Simulation summary

compound  space group  system  method  remark  result
ordered In0.75Ga0.25P  P-4m2, #115  -0.8% biaxial strain parallel to (001)  PBE+D3  -  strain-induced change in total energy 1.055 meV atom⁻¹; average in-plane normal stress (+ tensile, − compressive) -0.768 GPa
TaMoCo2  Cmmm  +1.2% shear strain between [001] and [100]  revTPSS  -  strain-induced change in total energy 0.175 meV atom⁻¹; shear component of the stress tensor 0.350 GPa
orthorhombic MgSiN2  Pna21  +6.75% shear strain between [010] and [001]  PET-OMat-S (machine-learned potential)  -  strain-induced change in total energy 19.04 meV atom⁻¹; shear component of the stress tensor 8.243 GPa
ordered Ba0.5Sr0.5TiO3  Fm-3m, #225  uniaxial strain ∥ [110]: +1%  PET-OMAD-S (machine-learned potential)  -  strain-induced change in total energy 1.060 meV atom⁻¹; σ (uniaxial, tension positive) 2.761 GPa
Ga3Al5As8  P3m1  -2.4% biaxial strain in the (11-20) plane  GFN1-xTB (tight binding)  -  strain-induced change in total energy 8.904 meV atom⁻¹; average in-plane normal stress (+ tensile, − compressive) -2.465 GPa
zirconium nitride chloride  -  nanosheet, ΔL/L0 = +1.5% along the in-plane direction orthogonal to a shortest lattice vector, other dimensions clamped  r2SCAN  -  strain-induced change in total energy 1.832 meV atom⁻¹; uniaxial membrane stress (negative in compression) 2.268 N/m
LaSiGeTaO8  I-4m2, #119  +1.5% biaxial strain parallel to (100)  PET-OMAD-S (machine-learned potential)  -  strain-induced change in total energy 6.935 meV atom⁻¹; average in-plane normal stress (+ tensile, − compressive) 5.776 GPa
Zn5Ga  P-6m2, #187  uniaxial strain ∥ [1-100]: -4.5%  PET-MAD-S 1.6 (machine-learned potential)  -  strain-induced change in total energy 6.805 meV atom⁻¹; σ (uniaxial, tension positive) -3.790 GPa
In4Al2As3Sb3  P3m1, #156  uniaxial strain ∥ [11-20]: -1.6%  PET-OMat-S (machine-learned potential)  -  strain-induced change in total energy 1.676 meV atom⁻¹; σ (uniaxial, tension positive) -1.067 GPa
Co2OTe  P3m1, #156  uniaxial strain ∥ [11-20]: +2.4%  PET-OMat-S (machine-learned potential)  doubtful: it relaxed to a cell whose proportions differ from the given one's by over 8%  strain-induced change in total energy 1.257 meV atom⁻¹; σ (uniaxial, tension positive) 0.846 GPa
In3AlN4  Pm  -1.5% uniaxial strain along [010]  GFN1-xTB (tight binding)  -  strain-induced change in total energy 1.228 meV atom⁻¹; σ (uniaxial, tension positive) -1.419 GPa
ordered PbZr0.5Ti0.5O3  Pmm2, #25  -0.5% biaxial strain parallel to (100)  MACE-MPA-0 (machine-learned potential)  doubtful: it relaxed to a cell whose proportions differ from the given one's by over 8%  strain-induced change in total energy 0.264 meV atom⁻¹; average in-plane normal stress (+ tensile, − compressive) -0.582 GPa
MgPbO2  -  sheet, -3% biaxial strain in its plane  PBEsol  -  strain-induced change in total energy 22.62 meV atom⁻¹; average in-plane stress (tensile positive) -3.151 N/m
Al2PAs  P3m1  +0.5% uniaxial strain along [11-20]  PET-OMat-S (machine-learned potential)  -  strain-induced change in total energy 0.180 meV atom⁻¹; σ (uniaxial, tension positive) 0.538 GPa
ordered CoGe0.25Si0.75  R3, #146  uniaxial strain ∥ [0001]: +0.5%  MACE-MPA-0 (machine-learned potential)  -  strain-induced change in total energy 0.267 meV atom⁻¹; σ (uniaxial, tension positive) 1.534 GPa
Ba2SrTi3O9  Cm, #8  +0.75% biaxial strain parallel to (001)  PBEsol  -  strain-induced change in total energy 0.474 meV atom⁻¹; average in-plane normal stress (+ tensile, − compressive) 1.209 GPa
hcp magnesium  -  -2% biaxial strain parallel to (0001)  EAM (force field)  -  strain-induced change in total energy 4.877 meV atom⁻¹; average in-plane normal stress (+ tensile, − compressive) -1.693 GPa
ordered InSe0.75S0.25  P3m1, #156  +0.75% biaxial strain parallel to (0001)  PET-MAD-S 1.6+D3(BJ) (machine-learned potential)  -  strain-induced change in total energy 0.881 meV atom⁻¹; average in-plane normal stress (+ tensile, − compressive) 0.644 GPa
Si2CGe  P3m1, #156  (11-20) in-plane biaxial strain of +1.6%, no out-of-plane cell relaxation  PET-OMat-S (machine-learned potential)  -  strain-induced change in total energy 6.783 meV atom⁻¹; average in-plane normal stress (+ tensile, − compressive) 4.225 GPa
Ag2PbAsI  P3m1, #156  +0.75% biaxial strain parallel to (0001)  MACE-MPA-0 (machine-learned potential)  -  strain-induced change in total energy 0.486 meV atom⁻¹; average in-plane normal stress (+ tensile, − compressive) 0.349 GPa
ordered Mg0.25Zn0.75O  Cm, #8  under +5.4% shear between [010] and [100]  r2SCAN  -  strain-induced change in total energy 4.594 meV atom⁻¹; shear component of the stress tensor 2.321 GPa
BaPbZr2O6  Pmm2  -1.2% uniaxial strain along [100]  PET-OMat-S (machine-learned potential)  -  strain-induced change in total energy 1.428 meV atom⁻¹; σ (uniaxial, tension positive) -2.446 GPa
lithium indium telluride  P3m1, #156  +0.75% biaxial strain parallel to (0001)  PBEsol  -  strain-induced change in total energy 0.668 meV atom⁻¹; average in-plane normal stress (+ tensile, − compressive) 0.448 GPa
ordered CdSe0.75Te0.25  P3m1, #156  uniaxial strain ∥ [0001]: +3%  r2SCAN  -  strain-induced change in total energy 4.866 meV atom⁻¹; σ (uniaxial, tension positive) 1.752 GPa